{"formula": "K₂Hg₂AsSb(11-20) surface", "sg": "#156", "case": "film 9.3 angstroms in thickness", "xc": "PBEsol", "EA [eV]": 3.1}
{"formula": "Cu₂SiSeTe₂", "sg": "#36", "xc": "MACE-MPA-0 (machine-learned potential)", "formation enthalpy [eV/atom]": -0.1}
{"formula": "BaLaMn2S5", "sg": "P4/mmm", "case": "P substituting for S (site 2 of 2), 1 in 20", "xc": "PBEsol", "remark": "not the ground state", "substitution energy [eV]": 1.8}
{"formula": "Ga2Al4P3As3", "sg": "P3m1", "case": "Hg substituting for Al (site 4 of 4), 1 in 16", "xc": "r2SCAN+D4", "remark": "doubtful: the moment doesn't fit the electron count, so bands are partly filled on this k-mesh", "computed maximum gap around the Fermi energy [eV]": 1.422, "computed E_LUMO − E_HOMO [eV]": 0.000}